| formula | symmetry | system | theory | remark | result |
|---|---|---|---|---|---|
| bare tetragonal SrTiO3(001), SrO-ended | - | ordered monolayer of the thiol C8H18S (R-SH → RS* + H*, R = octyl, H* on a surface anion), molecular coverage 4.95 nm⁻², 3 per periodic cell | rev-vdW-DF2 | not checked against measurements; protons moved, so the layer isn't quite the equation's product | reaction energy per molecule (from the uncoated surface and the gas, negative if favourable) -1.71 eV; reaction energy per area (from the uncoated surface and the gas, negative if favourable) -8.5 eV/nm² |
| aqueous GeH(SiH3)2-OH + F⁻ reaction (Ge–O cleavage, SiGe cluster model) | - | extra explicit waters: 3, etchant: 1 M, mechanism: associative | ωB97M-V/SMD//B3LYP-D4 | this method missed its lab check; rough, as its top isn't a saddle | gas-phase electronic part of the Gibbs energy barrier at 25 °C -7.5 kJ/mol; continuum solvation part of the Gibbs energy barrier at 25 °C 32.3 kJ/mol; zero-point part of the Gibbs energy barrier at 25 °C 5.9 kJ/mol; thermal enthalpy part of the Gibbs energy barrier at 25 °C -1.9 kJ/mol; entropic (-TΔS) part of the Gibbs energy barrier at 25 °C 58.6 kJ/mol |
| beta-Ga2O3 | C2/m | Na on Ga's site, on the Ga site with 6 O neighbours at a mean 2.00 Å, net spin 1 μB at charge -1 and 0 μB at charge -2 | DFT (r2SCAN) | the host also self-traps holes; from an extrapolated curve; such barriers missed their lab check, and real ones can be far lower | classical capture barrier from the configuration-coordinate curves (hole capture at charge -2) 0.04 eV |
| pristine rutile SnO2(110) | - | surface Sn atom (bonded to 5 O, and to N of the adsorbate; 1.3 Å below the adsorbate-free surface's top heavy atom) beside reacted HfCp(NMe2)3 (split into C9H17HfN2 (on O) and C2H6N (on Sn)), adsorbed at an areal density of 0.78/nm² | HSE06 ΔSCF on r2SCAN+rVV10 geometries | its lab check passed, but had no case like this; its calibration, in a metal, may not carry over; other products may be lower | core-level Sn 3d5/2 binding energy (from the vacuum level of the adsorbate-free surface, calibrated to one measured line) 492.94 eV |
| amorphous SiOₓ with x = 1.5 (modelled as Si44O66) | - | reaction Si-Si + HCl → Si-Cl + H-Si of one molecule with one Si-Si bond, at one 2.33 Å bond picked as typical, with the attacked Si bonded to 3 O and 1 Si, and the leaving Si to 1 O and 3 Si at angles of 104°, 108° and 114° to the bond, before the molecule comes | r2SCAN+rVV10 | the glass is a bond-switching model | Bader charge of the attacked Si 2.25 e; Bader charge of the leaving Si 1.04 e |
| amorphous In-Ga-Zn oxide (In:Ga:Zn = 3:2:1) | - | O atom (neighbours Ga at 1.82 Å (which has 4 O), In at 2.15 Å (4 O), Zn at 2.16 Å (5 O), Zn at 2.28 Å (4 O); 2.67 Å from the defect) at an O vacancy with one H 2.8 Å away (charge 0; as H on metal; the missing O was bonded to 1 In, 1 Ga and 2 Zn; the metals nearest to the vacant site are Ga at 2.0 Å, In at 2.0 Å, Zn at 2.2 Å, Zn at 2.5 Å and In at 3.6 Å) | HSE06 on r2SCAN geometries | a learned potential made the glass; it may ionize in a larger cell; this form is never the stable one in HSE06 | net s spin on the atom (in its PAW sphere) 0.005 electrons; net p spin on the atom (in its PAW sphere) 0.040 electrons |
| AlN(10-10) with OH and H coadsorbed one per site on all first-layer Al and N atoms respectively | - | band of the O-H stretch of weakly hydrogen-bonded OH bonded to Al (one mode per cell) at the reacting site after the step O-H* + Hf(NMe2)4 → O-Hf(NMe2)3* + HNMe2, supercell cross-section 0.9 nm² | DFT-PBEsol | not checked against measurements; the product may have lower forms | infrared intensity (per cell, field normal to the surface) 43 km/mol |
| low-cristobalite SiO2(101) (single-silanol coverage: 4.9 nm⁻²) | - | band of the bend of OH bonded to Si (mixed with the Si-O stretch of OH bonded to Si; 2 modes per cell) at the reacting site before the step O-SiMe3* + GaMe3 → O-GaMe2* + SiMe4 (earlier: SiMe3(NMe2) binds at O-H and loses NMe2 as HNMe2), supercell cross-section 1.6 nm² | r2SCAN+rVV10 | such values missed their lab check in r2SCAN+rVV10 | harmonic wavenumber (intensity-weighted mean) 900 cm-1 |